First-principles data

DFT (r2SCAN) predicts that Nb3CrC3 (space group R3m) has a lattice constant a of 3.098 Å, a lattice constant c of 29.20 Å, a density of 7.527 g/cm³, a mean distance to the nearest neighbour of 2.137 Å, a shortest distance from Nb to its first shell of neighbours of 2.168 Å and a longest distance from Nb to its first shell of neighbours of 2.261 Å. DFT-PBEsol gives ZrMnGe (space group P-62m) (on the lattice of TaMnGe) a net magnetic moment of 0.3 μB/atom. PET-OMat-S (machine-learned potential) predicts that MoPd7Pt (space group Imm2) has a lowest optical phonon at the zone centre (negative if imaginary) of 106.6 cm⁻¹. DFT-PBEsol predicts that ordered LiAl0.5Ga0.5Te2 (space group Pc) has a hole mass (harmonic mean over directions) of 0.369 m_e. MS1 gives Pb2FeAsO6 (space group Fm-3m) (remark: not the ground state) a net magnetic moment of 0.5 μB/atom. SevenNet-0 (machine-learned potential) gives CaTl2Se2O8 (space group R-3m) an elastic constant C44 of 1.22 GPa and a Poisson's ratio (Hill average) of 0.400. DFT (r2SCAN) predicts that Ga2BN3 (space group Imm2) has a mean electron effective mass of 0.28 m_e. GW (G₀W₀@r2SCAN) gives ordered MgGa0.5Al1.5O4 (space group R3m) (+2.4% biaxial strain parallel to (10-10)) a calculated band gap of 6.1 eV. vdW-DF-cx predicts that ordered Sn1.5SiGe0.5N4 (space group Cm) has a hole mass (harmonic mean over directions) of 0.698 m_e. DFT-PBEsol gives Pt2PbGe2 (space group P63/mmc) an elastic constant C33 of 191.6 GPa, an elastic constant C44 of 40.64 GPa, a Poisson's ratio (Hill average) of 0.368, a longitudinal speed of sound in a polycrystal of 3.631 km/s, a transverse speed of sound in a polycrystal of 1.657 km/s and an elastic Debye temperature of 206.5 K. DFT-PBEsol predicts that Zn3AsCl3 (space group Pm) has a lowest optical phonon at the zone centre (negative if imaginary) of 48.86 cm⁻¹. DFT (r2SCAN) predicts that TiPt8 (space group I4/mmm) (-0.5% axial strain in the [001] direction) has a mean transverse strain of 0.203 %.